Simulation summary

PET-OMat-S (machine-learned potential) predicts that ScTaSbP [P-6m2] (+2.4% uniaxial strain along [1-100], other dimensions held) has an energy relative to the unstrained cell of 4.943 meV/atom and a uniaxial stress, positive in tension of 3.216 GPa.